Computed values

## non-crystalline In-Ga oxide of metal composition In:Ga = 2:1, O atom (bonded to 3 In and 1 Ga; 1.79 Å from the defect) at an O vacancy (charge +2; the missing O was bonded to 4 In; nearest metals In at 2.1 Å, In at 2.2 Å, In at 2.4 Å, In at 2.7 Å and In at 3.2 Å)
LAK on r2SCAN geometries results
remark: such values missed their lab check; a learned potential made the glass
¹⁷O C_Q: 2.13 MHz

## amorphous In-Ga oxide (In:Ga = 1:5), O atom (bonded to 3 Ga; 3.98 Å from the defect) at interstitial H (charge +1; as a hydroxyl; nearest metals Ga at 2.4 Å, Ga at 2.5 Å, In at 2.5 Å, Ga at 2.7 Å and Ga at 3.3 Å)
r2SCAN results
remark: such values missed their lab check; a learned potential made the glass
¹⁷O C_Q: 4.65 MHz
asymmetry parameter η of the electric field gradient tensor: 0.27

## glassy Ga2O3, O atom (bonded to 3 Ga; 3.32 Å from the defect) at interstitial H (charge -1; as H on metal; nearest metals Ga at 1.5 Å, Ga at 2.5 Å, Ga at 2.8 Å, Ga at 3.2 Å and Ga at 3.4 Å)
HSE06 on r2SCAN geometries results
remark: such values missed their lab check; a learned potential made the glass; usually not the lowest form at this charge
¹⁷O C_Q: 6.12 MHz

## non-crystalline Ga-Zn oxide of metal composition Ga:Zn = 2:1, O atom (bonded to 3 Ga; 3.49 Å from the defect) at an O vacancy (charge +2; the missing O was bonded to 2 Ga and 2 Zn; nearest metals Ga at 2.1 Å, Zn at 2.2 Å, Ga at 2.4 Å, Ga at 3.5 Å and Zn at 3.5 Å)
HSE06 on r2SCAN geometries results
remark: such values missed their lab check; a learned potential made the glass; includes a lasting rearrangement of the glass
¹⁷O C_Q: 4.97 MHz

## amorphous In-Ga-Zn oxide (In:Ga:Zn = 2:3:1), O atom (of a hydroxyl; neighbours Zn at 2.05 Å (which has 4 O), In at 2.16 Å (4 O); H at 0.968 Å; 0.97 Å from the defect) at interstitial H (charge -1; as a hydroxyl; nearest metals Zn at 2.4 Å, Zn at 2.5 Å, In at 2.6 Å, Ga at 2.9 Å and Ga at 3.3 Å)
LAK on r2SCAN geometries results
remark: such values missed their lab check; a learned potential made the glass; metals trap two of the electrons, and in HSE06 such forms are almost never as stable as charge +1; includes a lasting rearrangement of the glass
¹⁷O C_Q: -6.45 MHz
asymmetry parameter η of the electric field gradient tensor: 0.36

## amorphous In-Ga oxide (In:Ga = 1:2), O atom (bonded to 2 In and 1 Ga at 1.85 to 2.09 Å), defect-free, quenched sample 7
LAK on r2SCAN geometries results
remark: such values missed their lab check; a learned potential made the glass
¹⁷O C_Q: 4.52 MHz

## amorphous In-Ga-Zn oxide (In:Ga:Zn = 1:4:1), O atom (bonded to 1 In and 2 Ga at 1.84 to 2.17 Å), defect-free, quenched sample 5
LAK on r2SCAN geometries results
remark: such values missed their lab check; a learned potential made the glass
¹⁷O C_Q: 5.92 MHz

## non-crystalline Ga-Zn oxide of metal composition Ga:Zn = 1:1, O atom (bonded to 1 Ga and 2 Zn; 3.50 Å from the defect) at an O vacancy (charge +2; the missing O was bonded to 1 Ga and 3 Zn; nearest metals Ga at 2.1 Å, Zn at 2.2 Å, Zn at 2.3 Å, Zn at 2.4 Å and Zn at 3.7 Å)
LAK on r2SCAN geometries results
remark: such values missed their lab check; a learned potential made the glass
¹⁷O C_Q: 5.02 MHz

## non-crystalline In-Ga oxide of metal composition In:Ga = 3:1, O atom (neighbours Ga at 1.87 Å (which has 5 O), In at 2.17 Å (5 O), In at 2.21 Å (6 O), In at 2.30 Å (5 O); 2.55 Å from the defect) at an O vacancy holding two H (charge 0; as two H on metals; the missing O was bonded to 3 In and 1 Ga; nearest metals In at 2.1 Å, Ga at 2.2 Å, In at 2.3 Å, In at 2.4 Å and In at 3.3 Å)
LAK on r2SCAN geometries results
remark: such values missed their lab check; a learned potential made the glass
¹⁷O C_Q: -2.18 MHz
asymmetry parameter η of the electric field gradient tensor: 0.66

## amorphous Ga-Zn oxide (Ga:Zn = 1:5), O atom (bonded to 2 Ga and 1 Zn; 3.18 Å from the defect) at interstitial H (charge -1; as a hydroxyl; nearest metals Ga at 2.4 Å, Zn at 2.6 Å, Zn at 2.7 Å, Zn at 2.8 Å and Zn at 2.8 Å)
HSE06 on r2SCAN geometries results
remark: such values missed their lab check; a learned potential made the glass; metals trap two of the electrons, and in HSE06 such forms are almost never as stable as charge +1; includes a lasting rearrangement of the glass
¹⁷O C_Q: 4.71 MHz

## non-crystalline In-Zn oxide of metal composition In:Zn = 5:1, O atom (bonded to 4 In; 2.78 Å from the defect) at an O vacancy (charge +2; the missing O was bonded to 4 In; nearest metals In at 2.1 Å, In at 2.4 Å, In at 2.6 Å, In at 3.1 Å and In at 3.1 Å)
LAK on r2SCAN geometries results
remark: such values missed their lab check; a learned potential made the glass
¹⁷O C_Q: 2.99 MHz

## amorphous Ga-Zn oxide (Ga:Zn = 5:1), O atom (bonded to 3 Ga; to 3 Ga and 1 Zn without the defect; 3.72 Å from the defect) at interstitial H (charge -1; as H on metal; nearest metals Ga at 1.5 Å, Zn at 2.0 Å, Ga at 3.0 Å, Ga at 3.3 Å and Ga at 3.3 Å)
r2SCAN results
remark: such values missed their lab check; a learned potential made the glass; usually not the lowest form at this charge; includes a lasting rearrangement of the glass; the sign means little, as η is near 1
¹⁷O C_Q: -4.49 MHz
asymmetry parameter η of the electric field gradient tensor: 0.96

## a-InGaZnO (In:Ga:Zn = 4:2:3), O atom (bonded to 3 In; 3.67 Å from the defect) at an O vacancy holding one H (charge -1; as H on metal; the missing O was bonded to 3 In and 1 Zn; nearest metals In at 2.0 Å, In at 2.0 Å, Zn at 2.3 Å, In at 2.7 Å and Zn at 3.2 Å)
HSE06 on r2SCAN geometries results
remark: such values missed their lab check; a learned potential made the glass; it may ionize in a larger cell; metals trap two of the electrons, and in HSE06 such forms are almost never as stable as charge +1
¹⁷O C_Q: 4.41 MHz

## a-InGaZnO (In:Ga:Zn = 10:1:1), O atom (neighbours Ga at 1.89 Å (which has 3 O), In at 2.14 Å (5 O), In at 2.29 Å (5 O), In at 2.29 Å (6 O); 2.27 Å from the defect) at an O vacancy (charge 0; the missing O was bonded to 2 In and 1 Ga; nearest metals Ga at 1.5 Å, In at 1.6 Å, In at 2.3 Å, In at 3.2 Å and In at 3.5 Å)
LAK on r2SCAN geometries results
remark: such values missed their lab check; a learned potential made the glass
¹⁷O C_Q: 2.95 MHz
asymmetry parameter η of the electric field gradient tensor: 0.53

## amorphous In2O3, O atom (bonded to 3 In; 3.01 Å from the defect) at an O vacancy holding one H (charge -1; as H on metal; the missing O was bonded to 3 In; nearest metals In at 1.7 Å, In at 1.9 Å, In at 2.2 Å, In at 3.3 Å and In at 3.7 Å)
HSE06 on r2SCAN geometries results
remark: such values missed their lab check; a learned potential made the glass; the structure isn't a minimum in HSE06; it may ionize in a larger cell; metals trap two of the electrons, and in HSE06 such forms are almost never as stable as charge +1
¹⁷O C_Q: 5.09 MHz

## a-InGaZnO (In:Ga:Zn = 1:2:1), O atom (bonded to 1 In and 2 Ga; 3.23 Å from the defect) at an O vacancy holding one H (charge +1; as H on metal; the missing O was bonded to 1 In, 1 Ga and 1 Zn; nearest metals Ga at 1.8 Å, Zn at 2.3 Å, In at 2.6 Å, Ga at 3.2 Å and Zn at 3.3 Å)
r2SCAN results
remark: such values missed their lab check; a learned potential made the glass
¹⁷O C_Q: 6.18 MHz
asymmetry parameter η of the electric field gradient tensor: 0.25

## amorphous In-Ga-Zn oxide (In:Ga:Zn = 3:1:1), O atom (bonded to 3 In and 1 Ga; 3.33 Å from the defect) at an O vacancy with one H 4.0 Å away (charge -1; as H on metal; the missing O was bonded to 2 In and 2 Zn; the metals nearest to the vacant site are Ga at 1.6 Å, In at 1.6 Å, Zn at 2.1 Å, Ga at 3.2 Å and Zn at 3.4 Å)
HSE06 on r2SCAN geometries results
remark: such values missed their lab check; a learned potential made the glass; it may ionize in a larger cell; metals trap two of the electrons, and in HSE06 such forms are almost never as stable as charge +1
¹⁷O C_Q: -2.85 MHz

## amorphous InGaZnO4 with a low mass density of 5.53 g cm⁻³, O atom (bonded to 1 In and 2 Ga; 3.44 Å from the defect) at an O vacancy with one H 2.7 Å away (charge -1; as H on metal; the missing O was bonded to 1 Ga and 2 Zn; the metals nearest to the vacant site are Ga at 1.4 Å, Zn at 1.8 Å, Ga at 2.9 Å, Zn at 3.4 Å and Ga at 3.7 Å)
HSE06 on r2SCAN geometries results
remark: such values missed their lab check; a learned potential made the glass; metals trap two of the electrons, and in HSE06 such forms are almost never as stable as charge +1
¹⁷O C_Q: 5.60 MHz

## a-InGaZnO (In:Ga:Zn = 2:1:3), O atom (bonded to 2 In and 2 Zn at 1.94 to 2.59 Å), quenched structure 5, no defects
LAK on r2SCAN geometries results
remark: such values missed their lab check; a learned potential made the glass
¹⁷O C_Q: -1.70 MHz

## a-InGaZnO (In:Ga:Zn = 4:1:1), O atom (neighbours Zn at 2.02 Å (which has 4 O), In at 2.08 Å (5 O), In at 2.09 Å (6 O); 2.38 Å from the defect) at interstitial H (charge -1; as H on metal; nearest metals In at 1.8 Å, Zn at 2.0 Å, In at 2.6 Å, Ga at 3.0 Å and Ga at 3.2 Å)
HSE06 on r2SCAN geometries results
remark: such values missed their lab check; a learned potential made the glass; usually not the lowest form at this charge
¹⁷O C_Q: 5.38 MHz
asymmetry parameter η of the electric field gradient tensor: 0.25

## amorphous In-Zn oxide (In:Zn = 1:1), O atom (bonded to 1 In and 2 Zn; 2.84 Å from the defect) at an O vacancy holding one H (charge +1; as H on metal; the missing O was bonded to 1 In and 3 Zn; nearest metals In at 1.8 Å, Zn at 2.1 Å, Zn at 2.3 Å, Zn at 3.1 Å and Zn at 3.3 Å)
LAK on r2SCAN geometries results
remark: such values missed their lab check; a learned potential made the glass; includes a lasting rearrangement of the glass
¹⁷O C_Q: 3.23 MHz

## non-crystalline Ga-Zn oxide of metal composition Ga:Zn = 1:2, O atom (bonded to 1 Ga and 3 Zn; to 1 Ga and 2 Zn without the defect; 3.33 Å from the defect) at an O vacancy holding one H (charge -1; as H on metal; the missing O was bonded to 1 Ga and 2 Zn; nearest metals Zn at 1.5 Å, Ga at 1.6 Å, Zn at 1.9 Å, Ga at 3.2 Å and Zn at 3.2 Å)
HSE06 on r2SCAN geometries results
remark: such values missed their lab check; a learned potential made the glass; metals trap two of the electrons, and in HSE06 such forms are almost never as stable as charge +1
¹⁷O C_Q: 3.16 MHz

## amorphous In-Ga-Zn oxide (In:Ga:Zn = 3:1:2), O atom (bonded to 3 In and 1 Ga; to 2 In and 1 Ga without the defect; 2.79 Å from the defect) at interstitial H (charge -1; as a hydroxyl; nearest metals Ga at 2.3 Å, Zn at 2.5 Å, In at 2.6 Å, In at 2.8 Å and Zn at 2.8 Å)
r2SCAN results
remark: such values missed their lab check; a learned potential made the glass; it may ionize in a larger cell; metals trap two of the electrons, and in HSE06 such forms are almost never as stable as charge +1
¹⁷O C_Q: -3.01 MHz
asymmetry parameter η of the electric field gradient tensor: 0.54

## a-InGaZnO (In:Ga:Zn = 3:2:1), O atom (bonded to 3 In and 1 Ga; 3.96 Å from the defect) at an O vacancy (charge 0; the missing O was bonded to 3 In; nearest metals In at 1.9 Å, In at 1.9 Å, In at 2.5 Å, In at 3.0 Å and Ga at 3.4 Å)
LAK on r2SCAN geometries results
remark: such values missed their lab check; a learned potential made the glass
¹⁷O C_Q: 3.05 MHz

## amorphous In-Zn oxide (In:Zn = 1:2), O atom (bonded to 1 In and 3 Zn at 1.94 to 2.19 Å), defect-free, quenched sample 6
LAK on r2SCAN geometries results
remark: such values missed their lab check; a learned potential made the glass
¹⁷O C_Q: 2.51 MHz

## amorphous In-Ga oxide (In:Ga = 1:1), O atom (bonded to 1 In and 2 Ga at 1.82 to 2.11 Å), defect-free, quenched sample 6
LAK on r2SCAN geometries results
remark: such values missed their lab check; a learned potential made the glass
¹⁷O C_Q: 4.23 MHz